Calculated properties

formula; space group; theory; remark; result
strontium aluminum antimonide (SrAl₂Sb₂); R-3m, rhombohedral; HSE06 + SOC; -; "electrical conductivity per relaxation time σ/τ of the undoped material at 300 K 0.0076 ×10¹⁸ per Ω m s; electrical conductivity per relaxation time σ/τ of the undoped material at 600 K 0.32 ×10¹⁸ per Ω m s; electrical conductivity per relaxation time σ/τ of the undoped material at 900 K 1.4 ×10¹⁸ per Ω m s"
Rb-Au compound Rb₃Au₇; Cmmm, orthorhombic; HSE06 + SOC; -; "a-axis electrical conductivity per relaxation time σ/τ of the undoped material at 300 K 100 ×10¹⁸ per Ω m s; a-axis electrical conductivity per relaxation time σ/τ of the undoped material at 600 K 100 ×10¹⁸ per Ω m s; a-axis electrical conductivity per relaxation time σ/τ of the undoped material at 900 K 100 ×10¹⁸ per Ω m s; undoped electrical conductivity over relaxation time along the b axis at 300 K 140 ×10¹⁸ per Ω m s; undoped electrical conductivity over relaxation time along the b axis at 600 K 140 ×10¹⁸ per Ω m s; undoped electrical conductivity over relaxation time along the b axis at 900 K 140 ×10¹⁸ per Ω m s"
copper cadmium aluminum telluride (CuCdAlTe₃); Cm, monoclinic; r2SCAN + SOC; The undoped crystal's own electrons and holes change the coefficient by 10 μV/K or more up to 10¹⁸ per cm³ at 900 K, and the second set's often at heavier doping and lower temperature too. Those values hang on the gap, and on giving electrons and holes the same relaxation time. r2SCAN usually makes a gap too narrow. HSE06 gives these bands a gap of 1.36 eV; "electrical conductivity per relaxation time σ/τ of the undoped material at 600 K 0.00041 ×10¹⁸ per Ω m s; electrical conductivity per relaxation time σ/τ of the undoped material at 900 K 0.017 ×10¹⁸ per Ω m s"
Hg₂MgSe₂S; Cmc2₁, orthorhombic; HSE06 + SOC; -; "a-axis electrical conductivity per relaxation time σ/τ of the undoped material at 900 K 0.0030 ×10¹⁸ per Ω m s; undoped electrical conductivity over relaxation time along the b axis at 900 K 0.0029 ×10¹⁸ per Ω m s; c-axis electrical conductivity per relaxation time σ/τ of the undoped material at 900 K 0.0029 ×10¹⁸ per Ω m s"